Calculated properties

Crystal & Symmetry & Case & Theory & Remark & Result & experiment \\
\hline
BiGaO$_{6}$Te & P312 & - & r2SCAN & - & pressure shift rate of the highest-frequency vibrational mode 4.6 cm-1/GPa; Grüneisen parameter γ$_{i}$ of the highest-wavenumber mode 0.95; smallest Gruneisen parameter of phonon modes at 50 cm-1 and above 0.2; bulk modulus B 147 GPa & - \\
AgBaS$_{3}$Y & Cmcm & holes & r2SCAN+SOC & - & S (900 K, doping 1e+18 cm⁻³) 712 μV K⁻¹; S (900 K, doping 1e+19 cm⁻³) 514 μV K⁻¹; S (900 K, doping 1e+20 cm⁻³) 321 μV K⁻¹; S (900 K, doping 1e+21 cm⁻³) 149 μV K⁻¹ & - \\
B$_{2}$Cr$_{3}$ & P4/mbm & - & r2SCAN & - & mean Cr on-site force constant 251 N/m; mean B on-site force constant 230 N/m & - \\
Ni$_{9}$O$_{10}$ & P$\bar{1}$ & - & r2SCAN+U & - & one-dimensional rms displacement of Ni atoms at 0 K 0.037 Å; one-dimensional rms displacement of O atoms at 0 K 0.052 Å & - \\
Cr$_{3}$MoSe$_{8}$ & Pm & - & r2SCAN+rVV10 & - & enthalpy of formation -0.6 eV per atom & - \\
PbFCl-type CaHCl & P4/nmm & - & r2SCAN & - & formation energy relative to the convex hull 0.0 meV/atom; E$_{coh}$ per atom 3.65 eV per atom; D$_{calc}$ 2.54 g/cm^3 & density = 2.45 g/cm³ (PbClF type, 298 K) \\
Tm2Sn2O7 & Fd-3m & - & r2SCAN & - & static relative permittivity 20 & - \\
O$_{5}$SeW & Cc & - & r2SCAN & signs depend on the cell's orientation & piezoelectric stress constant (e$_{31}$) 0.30 C m⁻²; piezoelectric stress constant (e$_{32}$) -0.62 C m⁻²; piezoelectric stress constant (e$_{33}$) -4.16 C m⁻²; piezoelectric stress constant (e$_{35}$) 2.52 C m⁻² & - \\